Computed values

crystal, space group, system, method, result
Ag2HgGeS2Te2, Fmm2, "V_Hg^{×}, cell size N_atoms = 32", r2SCAN+SOC, N(E) within ~0.4 eV of EF 0.291 states/eV per atom
AgCrO3F, C2/m, "N_O (1-fold site), doped with 16.7% nitrogen", rVV10, net spin magnetic moment per cell 1 μB; highest spin moment of any atom 0.288 μB
Ni4Zn, -, "(110)-oriented film, around 12 Å thick, {210} surface in the parent cubic setting, substitutional Cu on the outermost Ni sites", HSE06 hybrid DFT, theoretical Eg 0.00 eV
VRu4Ge3, I4/mmm, "(100) surface, 10.6 Å film", HSE06 hybrid DFT, theoretical Eg 0.00 eV
SrCa2Ga9, R-3m, -, SG4, N(E) within ~0.4 eV of EF 0.416 states/eV per atom
(110)-oriented ZrTiC surface, C2/m, 12.2 Å thick, DFT (PBEsol), surface energy per unit area 2.74 J m⁻²
(100)-oriented HfSeTe surface, F-43m, 9.7 Å thick, MS-PBEl, IP 4.93 eV
CaMg3C6, Pm, -, r2SCAN meta-GGA, incompressibility 86 GPa
Pd, R-3m, "(0001) surface, 4.5 Å film", r2SCAN meta-GGA, mean nearest-neighbor separation 2.749 angstrom; film thickness (nucleus to nucleus) 2.278 angstrom; shortest nearest-neighbor distance 2.749 angstrom
CaMg2Cu4, I4/mmm, "Ca_Mg^{×}, 28-atom supercell, elemental reference states", r2SCAN meta-GGA, E_f 0.75 eV
wurtz-stannite Ag2CdGeS4, -, "Mo_Ag, sublattice concentration 1/8", DFT-LDA, net spin magnetic moment per cell 0.998 μB; highest spin moment of any atom 0.570 μB
(100)-oriented double perovskite Sr2CuWO6 surface, -, 5.4 Å thick, r2SCAN meta-GGA, highest spin moment of any atom 0.573 μB